Simulation summary

| Formula | Theory | Interface energy [J/m²] |
|---|---|---|
| ZnO (0001̄) contacted by RuSb | r²SCAN | 1.08 |